{"formula": "α-alumina", "sg": "#167", "case": "substitutional Cr on the Al site, charge +1, spin 1, about C1 symmetry, nucleus: Al with 6 O at 1.85 to 1.96 Å, 3.26 Å from the atom with the most spin, mean of 2 alike", "xc": "PBEsol on HSE06 geometries", "remark": "the isotropic part lacks core polarization", "²⁷Al isotropic hyperfine coupling constant [MHz]": 6.01, "²⁷Al anisotropic hyperfine constant b (A∥ = a + 2b) [MHz]": 0.88}
{"formula": "AlN (aluminum nitride)", "case": "Hf–Ti complex (Hf_Al–Ti_Al), charge +1, spin 1/2, about Cs symmetry, nucleus: Al with 4 N at 1.87 to 1.91 Å, 2.96 Å from the atom with the most spin, mean of 2 alike", "xc": "r²SCAN on HSE06 geometries", "remark": "the isotropic part lacks core polarization", "²⁷Al isotropic hyperfine coupling constant [MHz]": 3.92, "²⁷Al anisotropic hyperfine constant b (A∥ = a + 2b) [MHz]": 0.58}